DFT results

formula & system & theory & remark & fluorine binding energy with respect to interstitial F 5.2 Å into amorphous HfO$_{2}$ (positive = bound), Fermi level at the conduction-band minimum of amorphous HfO$_{2}$ [eV] \\
\hline
oxygen vacancy with incorporated fluorine near the interface between amorphous HfO$_{2}$ and the amorphous Al$_{2}$O$_{3}$ beneath it & 0.9 Å into the amorphous HfO2 from interface 1 & hybrid DFT (HSE06) & one site in one model; not checked against measurements & -2.16 \\